Simulation summary

HSE06 on r2SCAN geometries predicts that a Ga atom (bonded to 4 O; 3.57 Å from the defect) at interstitial H (charge +1; as a hydroxyl; nearest metals Ga at 2.2 Å, Ga at 2.3 Å, Ga at 2.6 Å, Ga at 2.8 Å and Ga at 3.4 Å) in a-GaZnO (Ga:Zn = 2:1) (remark: such values missed their lab check; a learned potential made the glass) has a ⁷¹Ga C_Q of 23.1 MHz.

PBE0-D3(BJ)//ωB97X-D3(BJ) predicts that gaseous WMe3⁺ (triplet, cation of: trimethyltungsten) (remark: the singlet is spin-contaminated, so the true gap may differ much; a ground state's spin is unsure) has a ΔE_elec(singlet − triplet) of 0.19 eV.

r2SCAN+rVV10 predicts that the O interstitial (O_i) in tungstenite (WS2) (space group P6_3/mmc, No. 194) has a Bader charge on O for defect charge state q = 0 of -1.26 e.

CCSD(T)//ωB97X-D3(BJ) predicts that the gas-phase ligand exchange via proton transfer RhCl(CO)2 + (CH3)2NNH2 → Rh(CH3N(CH3)NH)(CO)2 + HCl (remark: the same calculation in ωB97M-V missed its lab check on transition metals' reaction enthalpies) has an enthalpy of reaction at 298 K of -34.9 kJ/mol.

scalar-relativistic r2SCAN predicts that the silicon–tin neutral-atom pair in isolation (lowest electronic state found) has a highest occupied orbital eigenvalue ε_H at 0.7 Å of -5.33 eV, a highest occupied orbital eigenvalue ε_H at 0.8 Å of -7.23 eV, a highest occupied orbital eigenvalue ε_H at 0.9 Å of -7.57 eV, a highest occupied orbital eigenvalue ε_H at 1 Å of -7.34 eV, a highest occupied orbital eigenvalue ε_H at 1.1 Å of -7.09 eV and a highest occupied orbital eigenvalue ε_H at 1.2 Å of -6.89 eV.

ωB97X-D3(BJ) gives the SiHCl3 + HN(CH3)2 → SiCl3N(CH3)2 + H2 protolysis transition state in the gas phase (singlet path) a r_Si–H (breaking bond) of 1.82 Å, a bond order (Mayer) of the Si–H bond undergoing cleavage of 0.49, a r_H–N (breaking bond) of 1.30 Å, a bond order (Mayer) of the H–N bond undergoing cleavage of 0.36, a d(Si–N) of the forming bond of 1.83 Å and a Mayer bond order (MBO) of the Si–N bond being formed of 0.85.

ωB97M-V//ωB97X-D3(BJ) gives the gas-phase dissociative ionization e⁻ + Ga(NEt2) → Ga + NEt2⁺ (rearranged) + 2 e⁻ (remark: not checked against measurements) a thermodynamic threshold energy at 0 K of 8.13 eV.

HSE06 on r2SCAN geometries predicts that a Zn atom (with a share of the trapped electrons; neighbours O at 2.02, 2.02 and 2.05 Å; nearest metal In at 2.71 Å; 1.7 Å from the defect) at an O vacancy (charge 0; the missing O was bonded to 2 In and 3 Zn; nearest metals Zn at 1.7 Å, In at 2.0 Å, Zn at 2.2 Å, Zn at 2.6 Å and In at 2.6 Å) in a-InZnO (In:Zn = 1:1) (remark: such values missed their lab check; a learned potential made the glass) has a zinc-67 quadrupolar coupling C_Q of 14.9 MHz and a η (EFG) of 0.67.

HSEsol predicts that the Ga-vacancy pair (Ga_Zn–V_In) in monoclinic ZnGaInO4 (space group P2/m, No. 10) (with its cations ordered, in its lowest form at each charge) (remark: not checked against measurements) has a defect relaxation volume in charge state -1 at E_F = E_VBM of -0.5 Å^3 and an Ω_rel for q = -1 with E_F at the conduction-band minimum of -4.1 Å^3.

DFT (r2SCAN) gives a free-standing 0.49 nm diameter [110] nanowire of TiN (space group Fm-3m) (6 atoms per repeat, as Ti3N3) (remark: not checked against measurements; magnetic here, unlike the bulk, perhaps spuriously) an energy per atom relative to the bulk crystal at 0 K of 1.385 eV per atom and an effective surface energy γ_eff at 0 K (excess energy per nominal area) of 2.88 J m-2.

DFT (r2SCAN) predicts that Cu-terminated θ-CuAl2(211) with a flat, clean surface (cut with its top layer 0.21 Å above the next (Al) layer, primitive surface cell) has a top interlayer relaxation Δd_12 (negative = contraction) of 81.5 %.

DFT (r2SCAN) predicts that an In atom (with a share of the trapped electrons; neighbours O at 2.18, 2.19, 2.23 and 2.56 Å; nearest metal In at 2.95 Å; 1.73 Å from the defect) at an O vacancy holding one H (charge -1; as H on metal; the missing O was bonded to 2 In and 1 Ga; nearest metals In at 1.7 Å, In at 1.8 Å, In at 2.1 Å, In at 3.0 Å and In at 3.6 Å) in a-InGaZnO (In:Ga:Zn = 4:1:1) (remark: such values missed their lab check, which had only other elements; a learned potential made the glass; it may ionize in a larger cell; metals trap two of the electrons, and in HSE06 such forms are almost never as stable as charge +1) has a ¹¹⁵In quadrupole coupling C_Q (eQV_zz/h) of 186 MHz and a η (EFG) of 0.60.